Calculated properties

compound & symmetry & case & method & p-type zT_max at 900 K with κ_lat extrapolated from 300 K \\
\hline
spinel AgIn5S8 & - & - & derived from AMSET without the carriers' screening of phonons (r2SCAN's bands fitted to HSE06's, with spin-orbit coupling), and from the phonons' Boltzmann equation (r2SCAN) & 0.852 \\
BaSn3S4 & P2_1/c, monoclinic & temperature: 900, bands: hse06, carriers: holes, doping: 19 & derived from AMSET without the carriers' screening of phonons (r2SCAN's bands fitted to HSE06's, with spin-orbit coupling), and from the phonons' Boltzmann equation (r2SCAN+rVV10) & 0.761 \\
Zn2PI & I-42d & - & derived from AMSET without the carriers' screening of phonons (r2SCAN's bands fitted to HSE06's, with spin-orbit coupling), and from the phonons' Boltzmann equation (r2SCAN) & 1.012 \\
Mg4TiN4 & P-1, triclinic & - & derived from AMSET without the carriers' screening of phonons (r2SCAN's bands fitted to HSE06's, with spin-orbit coupling), and from the phonons' Boltzmann equation (r2SCAN) & 0.064 \\
MgZn3Se4 & I-42m, tetragonal & - & derived from AMSET without the carriers' screening of phonons (r2SCAN's bands fitted to HSE06's, with spin-orbit coupling), and from the phonons' Boltzmann equation (r2SCAN) & 0.274 \\
Sc4C3 & I-43d, cubic & - & derived from AMSET without the carriers' screening of phonons (r2SCAN's bands fitted to HSE06's, with spin-orbit coupling), and from the phonons' Boltzmann equation (r2SCAN+rVV10) & 0.528 \\
MgCd2ZnO4 & Imma, orthorhombic & - & derived from AMSET without the carriers' screening of phonons (r2SCAN's bands fitted to HSE06's, with spin-orbit coupling), and from the phonons' Boltzmann equation (r2SCAN) & 0.63 \\
Sc2TiO5 & Cmcm, orthorhombic & temperature: 900, bands: hse06, carriers: holes, doping: 19 & derived from AMSET without the carriers' screening of phonons (r2SCAN's bands fitted to HSE06's, with spin-orbit coupling), and from the phonons' Boltzmann equation (r2SCAN+U) & 0.080 \\
CdAlSbSe & R3m & - & derived from AMSET without the carriers' screening of phonons (r2SCAN's bands fitted to HSE06's, with spin-orbit coupling), and from the phonons' Boltzmann equation (r2SCAN+rVV10) & 0.306 \\
Hg2WO4 (mercurous tungstate) & C2/c, monoclinic & - & derived from AMSET without the carriers' screening of phonons (r2SCAN's bands fitted to HSE06's, with spin-orbit coupling), and from the phonons' Boltzmann equation (r2SCAN+U+rVV10) & 0.3645 \\
MgIn2SnAs4 & I-42m, tetragonal & - & derived from AMSET without the carriers' screening of phonons (r2SCAN's bands fitted to HSE06's, with spin-orbit coupling), and from the phonons' Boltzmann equation (r2SCAN+rVV10) & 0.63 \\
Al2TeS2 & I41md & - & derived from AMSET without the carriers' screening of phonons (r2SCAN's bands fitted to HSE06's, with spin-orbit coupling), and from the phonons' Boltzmann equation (r2SCAN+rVV10) & 0.145 \\
Ga3AlN4 & Pm, monoclinic & - & derived from AMSET without the carriers' screening of phonons (r2SCAN's bands fitted to HSE06's, with spin-orbit coupling), and from the phonons' Boltzmann equation (r2SCAN) & 0.028 \\
Mg7SiN6 & Ibam & - & derived from AMSET without the carriers' screening of phonons (r2SCAN's bands fitted to HSE06's, with spin-orbit coupling), and from the phonons' Boltzmann equation (r2SCAN) & 0.062 \\
CuSe3Br & Pmna, orthorhombic & - & derived from AMSET without the carriers' screening of phonons (r2SCAN's bands fitted to HSE06's, with spin-orbit coupling), and from the phonons' Boltzmann equation (r2SCAN+rVV10) & 0.83 \\
Mg3HgO4 & Pmn21 & - & derived from AMSET without the carriers' screening of phonons (r2SCAN's bands fitted to HSE06's, with spin-orbit coupling), and from the phonons' Boltzmann equation (r2SCAN) & 0.115 \\